DFT results

r2SCAN on r2SCAN+rVV10 geometries predicts that a C atom (in a molecule with no bond to the surface; bonded to H, 2 C and Zr; one of 5 alike) of intact adsorbed ZrCp(NMe2)3 on CH3-terminated amorphous SiO2 (4.1 Si-CH3 nm⁻²) (coverage = 0.69/nm2) (remark: one small patch, and a learned potential made the glass) has a C Bader charge (ground state) of -0.11 e, a q_Bader(C) with the core hole (hole charge included) of -1.28 e, a change in adsorbate Bader electron population from the ground state to the core-hole state (overestimates electron transfer) of 0.05 and a difference between the highest and lowest initial-state C 1s shifts of like atoms of 0.06 eV.
r2SCAN on r2SCAN+rVV10 geometries gives a C atom (bonded to 3 H and Al; one of 2 alike) of intact adsorbed AlMe3 on Mo(110)-(2×1) with 0.5 ML of O in threefold hollow sites (coverage = 0.89/nm2) (remark: at best metastable, as a reacted form is lower) a C Bader charge (ground state) of -0.69 e, a q_Bader(C) with the core hole (hole charge included) of -1.35 e, a change in adsorbate Bader electron population from the ground state to the core-hole state (overestimates electron transfer) of 0.27 and a difference between the highest and lowest initial-state C 1s shifts of like atoms of 0.18 eV.
r2SCAN on r2SCAN+rVV10 geometries predicts that a C atom (bonded to 3 H and C) of intact adsorbed BuNH2 on amorphous Al2O3 with a surface OH density of 7.2 nm⁻² (coverage = 0.90/nm2) (remark: one small patch, and a learned potential made the glass; the surface is metastable, as it has a lower form) has a C Bader charge (ground state) of 0.04 e, a q_Bader(C) with the core hole (hole charge included) of -1.10 e and a change in adsorbate Bader electron population from the ground state to the core-hole state (overestimates electron transfer) of 0.06.
r2SCAN on r2SCAN+rVV10 geometries predicts that a C atom (bonded to 3 H and C; 2.4 Å above the adsorbate-free surface's top heavy atom) of intact adsorbed Si(OEt)4 on Ru(0001), with a quarter layer of O in hcp hollows (2×2) (coverage 0.99 per nm²) (remark: the hole is probably overscreened in this small cell) has a q_Bader(C) with the core hole (hole charge included) of -1.13 e and a change in adsorbate Bader electron population from the ground state to the core-hole state (overestimates electron transfer) of 0.29.